PET-OMAD-S (machine-learned potential) gives Sb4Se3Te3 [C2/m, No. 12] a lowest optical phonon frequency at Γ (imaginary shown as negative) of 28.27 cm^-1. PET-MAD-S 1.6+D3(BJ) (machine-learned potential) predicts that CsF6RbSn [P3m1, No. 156] has a lowest optical phonon frequency at Γ (imaginary shown as negative) of 61.28 cm^-1. MACE-MPA-0 (machine-learned potential) predicts that CuSn4 [Ccce] has a lowest optical phonon frequency at Γ (imaginary shown as negative) of 23.89 cm^-1. MACE-MPA-0 (machine-learned potential) gives Ru3Ga [P63/mmc] a lowest optical phonon frequency at Γ (imaginary shown as negative) of 52.22 cm^-1. PET-OMat-S (machine-learned potential) predicts that Co2Mo2NiSi4 [P3m1, No. 156] has a lowest optical phonon frequency at Γ (imaginary shown as negative) of 63.37 cm^-1. DFT (PBEsol) gives CaMgO4 [P21/c, No. 14] a lowest optical phonon frequency at Γ (imaginary shown as negative) of 99.80 cm^-1. MACE-MPA-0 (machine-learned potential) predicts that AlAsGaSb [P3m1, No. 156] has a lowest optical phonon frequency at Γ (imaginary shown as negative) of 60.47 cm^-1. PET-OMAD-S (machine-learned potential) predicts that Si3GeSn2 [Cm] has a lowest optical phonon frequency at Γ (imaginary shown as negative) of 53.24 cm^-1.